We ran HSE06 on CaGaAlSe2S2 in P21 (+0.8% biaxial strain in the (010) plane) and found that its calculated bandgap energy is 2.36 eV.

We ran TASK on Y2LuAlO6 in #148 (remark: doubtful) and found that its directional harmonic mean hole mass ⟨1/mh*⟩⁻¹ is 1.310 m_e.

When CdSnGeZnS4 in #6 is calculated with PBEsol (remark: without LO-TO splitting), the highest phonon wavenumber at q = 0 (without LO–TO splitting) is 319 cm⁻¹.

We ran DD-r2SCANH on ScAl2Ga2N5 in #160 and found that its calculated bandgap energy is 4.22 eV.

When MgZrAuAg in #216 is calculated with HSE06, the mean atomic volume is 18.8 Å^3/atom.

When LiO2Cl in #63 is calculated with r²SCAN, the heat of formation is -0.74 eV per atom.

When KNa5H4F2 in Cmmm is calculated with HSE06, the effective mass of electrons is 1.00 m_e.

When Pd3CuIn2 in #123 is calculated with r²SCAN, the heat of formation is -0.44 eV per atom.

We ran PET-OMat-S (machine-learned potential) on BaPt2Cu3 in #191 and found that its mean atomic volume is 18.4 Å^3/atom.

We ran PBEsol on AgSbSe2 in Pnma and found that its density is 6.226 g/cc, its average nearest-neighbour interatomic distance is 2.600 Å, its cell parameter a is 6.433 Å, its b is 4.055 Å, its length of lattice vector c is 15.85 Å and its mean first-shell distance at the Se site is 2.648 Å. In the lab, AgSbSe2 (halite, Fm-3m) shows a density of 6.6 g/cm³.

We ran r²SCAN on Zr3NiO in #63 (-0.75% isotropic strain within the (010) plane) and found that its DOS within ~0.2 eV of EF is 0.662 states/eV per atom, its E_strain is 1.652 meV/atom and its mean in-plane stress σ∥ (positive = tensile) is -2.278 GPa.

When Nb3CrC4 in #221 (-1% isotropic strain within the (001) plane) is calculated with LAK, the net magnetic moment μ is 0.30 Bohr magnetons per atom.